First-principles data

| Formula | Space group | Theory | Remark | Energy of mixing from YVO4 and LaVO4 in the I41/amd structure [meV/atom] |
|---|---|---|---|---|
| LaYV2O8 | I-4m2 | hybrid DFT (HSE06) | doubtful: it includes the strain energy of another functional's geometry | 17.25 |